First-principles data

## ordered WS1.5Se0.5 (P1), phosphorus replacing sulfur (PS) (site 2 of 3), 1-in-18 replacement
HSE06+D3(BJ) results
substitution energy: 2.0 eV

## V6Cr5Al (C2/m), manganese replacing vanadium (Mn_V) (next to 1 Al, 7 Cr and 6 V), 1-in-12 replacement
MACE-MPA-0 (machine-learned potential) results
substitution energy: 0.0 eV

## ScInGa2N4 (C2/m), silicon replacing gallium (SiGa), 1-in-8 replacement
MACE-MPA-0+D3(BJ) (machine-learned potential) results
substitution energy: -0.5 eV

## Ni4Cu3In3 (P-3m1), gold replacing copper (AuCu) (6-fold site), 1-in-9 replacement
r2SCAN results
substitution energy: -0.3 eV

## Cs2PdH2 (I4/mmm), rubidium replacing cesium (RbCs), 1-in-10 replacement
PET-OMat-S (machine-learned potential) results
substitution energy: 0.1 eV

## alpha-Ta2C (P-3m1), Pb substituting for Ta, 1 in 18
LDA results
remark: doubtful: it includes the strain energy of another functional's geometry
substitution energy: 4.9 eV

## Mg2LaPd (Cmcm), Al substituting for Mg, 1 in 12
PET-OMAD-S (machine-learned potential) results
substitution energy: -0.8 eV

## CoPt7Ni6 (C2/m), palladium replacing platinum (PdPt) (site 1 of 4), 1-in-21 replacement
PBEsol results
substitution energy: 0.2 eV

## ScCoFeSi2 (I-4m2), osmium replacing iron (OsFe), 1-in-5 replacement
r2SCAN results
substitution energy: -0.4 eV

## full-Heusler HfNi2Sn (Fm-3m), Ti substituting for Hf, 1 in 8
PET-MAD-S 1.6 (machine-learned potential) results
substitution energy: 0.2 eV

## bixbyite yttrium oxide, gold replacing yttrium (AuY) (site 1 of 2), 1-in-16 replacement
LDA results
remark: doubtful: it includes the strain energy of another functional's geometry
substitution energy: 10.8 eV

## magnesium metagermanate ilmenite, tellurium replacing magnesium (TeMg), 1-in-8 replacement
vdW-DF3-opt1 results
substitution energy: 8.8 eV